## Zn<sub>2</sub>Mo<sub>3</sub>O<sub>8</sub> [P6<sub>3</sub>mc]
DFT-PBEsol results
remark: doubtful: this method may have relaxed the cell to another structure than the given one
density of states within about 0.4 eV of the Fermi level: 0.104 states/eV per atom

## SnSi3 [C2/m], neutral Sn interstitial, 32-atom cell
DFT-r2SCAN results
density of states within about 0.4 eV of the Fermi level: 0.179 states/eV per atom

## V<sub>6</sub>IrGe [Pm-3]
DFT-HSE06 results
density of states within about 0.4 eV of the Fermi level: 0.666 states/eV per atom

## Cu<sub>3</sub>ZnTe<sub>4</sub> [P-43m]
r2SCAN+D4 results
density of states within about 0.4 eV of the Fermi level: 0.560 states/eV per atom